First-principles data

orthorhombic SiSn [Fmmm], neutral hydrogen interstitial defect (H_i), supercell of 32 atoms | LDA | density of states within about 0.4 eV of the Fermi level 0.196 states/eV per atom
tetragonal AlYO2S [P4mm], calcium replacing yttrium (Ca_Y), 12.5% Ca doping | r²SCAN | lattice constant a 3.647 Å | lattice constant c 5.513 Å | mean distance from the doped site to its 4 nearest neighbours 2.329 Å | change in volume per atom 0.519 %
trigonal CsRbCd2Sb2 (cesium rubidium cadmium antimonide) [P-3m1], germanium replacing antimony (Ge_Sb), sublattice concentration 1/8 | PBEsol | substitution energy 1.28 eV
rhombohedral Mg3YRhNi7 intermetallic [R3m], gold replacing rhodium (Au_Rh), sublattice concentration 1/4 | r²SCAN | substitution energy 0.00 eV
orthorhombic TaW3 intermetallic [Immm], (010) face, film 9.0 angstroms in thickness | SOGGA | density of states within about 0.2 eV of the Fermi level 0.692 states/eV per atom
monoclinic La8Al2Ge (lanthanum aluminum germanide) [C2/m], (001) face, film 13.4 angstroms in thickness | LDA | calculated band gap 0.00 eV
wadsleyite (Mg2SiO4) [Imma], platinum replacing silicon (Pt_Si), sublattice concentration 1/8 | HSE06 | lattice constant a 5.705 Å | lattice constant b 11.56 Å | lattice constant c 8.333 Å | mean distance from the doped site to its 4 nearest neighbours 1.967 Å | change in volume per atom 2.151 %
tetragonal CoNi3Cu2 intermetallic [P4mm], (110) face, film 5.2 angstroms in thickness | r²SCAN | largest spin moment on one atom 2.091 μB
ScZrNi2 [Fm-3m], (110) surface, 8.9 Å film | optB86b-vdW | work function 3.69 eV
monoclinic Zn6SeTe5 [Cm], mercury replacing zinc (Hg_Zn) (site 3 of 6), sublattice concentration 1/18 | r²SCAN | substitution energy 0.95 eV
triclinic RaI4 (radium iodide) [P-1] | r2SCANh | calculated band gap 2.37 eV
rhombohedral La3RuIn intermetallic [R3c], magnesium replacing indium (Mg_In), sublattice concentration 1/6 | MS1 | density of states within about 0.4 eV of the Fermi level 0.797 states/eV per atom
cubic LaPt4Ag intermetallic [F-43m], copper replacing platinum (Cu_Pt), sublattice concentration 1/16 | r²SCAN (remark: doubtful) | substitution energy 0.64 eV
monoclinic GaIn3TeSe3 [Pm], freestanding sheet, N = 2 layers | HSE06+D3(BJ) | electron effective mass 0.16 m_e
hexagonal Zr2N2Te [P6_3/mmc] | r²SCAN | volume 16.7 Å³/atom
rhombohedral YCd2BiO6 (yttrium cadmium bismuth oxide) [R3], neutral cadmium-site vacancy (V_Cd) (site 1 of 2), 40-atom host supercell, chemical potentials taken from the elemental phases | BLYP (remark: doubtful: it includes the strain energy of another functional's geometry) | formation energy 4.74 eV